First-principles data

PET-MAD-S 1.6 (machine-learned potential) run on monoclinic Ga4AlP2Bi3 (#8) finished: elastic Debye temperature θD = 253.2 K
MACE-MPA-0 (machine-learned potential) run on tetragonal CuAg2AsS4 (#82) finished: bulk modulus B = 52 GPa
r2SCAN meta-GGA run on Ga2AsSb (Cm), +3% uniaxial strain along [100], other dimensions held finished: energy difference ΔE with respect to the unstrained lattice = 8.783 meV atom⁻¹, uniaxial stress (+ tensile, − compressive) = 3.557 GPa
WC run on rhombohedral IrYH6 (#166) (remark: doubtful) finished: conduction-band effective mass = 0.62 m_0
r2SCAN+rVV10 run on hexagonal SnV4N2O (#187) (remark: doubtful: it includes the strain energy of another functional's geometry) finished: heat of formation = -1.17 eV atom⁻¹
HLE17 run on orthorhombic ThCa2Te3S (#38) (remark: doubtful) finished: reciprocal of the direction-averaged inverse hole effective mass = 2.556 m_0
r2SCAN+D4 run on monoclinic ordered Zn0.5Cd0.5P2 (#7), +4.5% shear deformation between [010] and [001] finished: calculated direct gap Eg,dir = 1.915 eV
HSE06 hybrid DFT run on cubic NiCo3 (#221), pressure: 1.5 GPa finished: mean atomic volume = 11.0 A^3/atom